DFT results

rhombohedral Y2Rh3Au (R-3m), Vac_Y[0], supercell of 24 atoms by v2-sregTM -> density of states within about 0.4 eV of the Fermi energy 0.784 states/eV per atom
Pt4NiAu (P4/mmm), (110) surface, 7.8 Å film by EAM (force field) -> specific surface energy 2.03 J/m2